{"compound": "monoclinic Sc3PuS6", "space_group": "P21/m", "method": "r2SCAN meta-GGA", "effective electron mass in the b direction [m_e]": 0.77, "electron effective mass me* at 3° from c [m_e]": 4.3, "electron effective mass at 3° from the normal to the bc plane [m_e]": 26}
{"compound": "CsCrF6", "space_group": "R-3m", "method": "r2SCAN+U", "electron eff. mass (ab plane) [m_e]": 16, "electron effective mass along the c axis [m_e]": 20}
{"compound": "triclinic PbIn2CrF8", "space_group": "P-1", "method": "r2SCAN+U", "electron effective mass me* at 12° from c [m_e]": 0.44, "conduction-band effective mass at 7° from the a axis [m_e]": 1.0, "effective mass of electrons (14° from the normal to the a–c plane) [m_e]": 1.5}
{"compound": "monoclinic KSr2AcSe4", "space_group": "P2/m", "method": "r2SCAN+rVV10", "effective electron mass in the b direction [m_e]": 0.33, "[101]-direction electron mass [m_e]": 0.33, "[10−1]-direction electron mass [m_e]": 3.0}
{"compound": "rhombohedral Cs2Cu3SnF12", "space_group": "R-3m", "method": "r2SCAN meta-GGA", "electron eff. mass (ab plane) [m_e]": 2.6}
{"compound": "triclinic ZnInAlTe3Se", "space_group": "P1", "method": "r2SCAN+rVV10", "electron mass 17° off the [1−1−1] direction [m_e]": 0.35, "electron mass 8° off the [101] direction [m_e]": 0.40, "electron mass 5° off the [11−1] direction [m_e]": 0.72}
{"compound": "monoclinic Li2BiNpTe4", "space_group": "P2/m", "method": "r2SCAN+rVV10", "effective electron mass in the b direction [m_e]": 0.21, "electron effective mass me* at 3° from c [m_e]": 0.31, "electron effective mass at 3° from the normal to the bc plane [m_e]": 1.2}
{"compound": "Hf2ON2", "space_group": "P1", "method": "r2SCAN meta-GGA", "electron mass 14° off the [01−1] direction [m_e]": 0.63, "electron effective mass at 14° from the normal to the bc plane [m_e]": 0.70, "electron mass 5° off the [011] direction [m_e]": 0.76}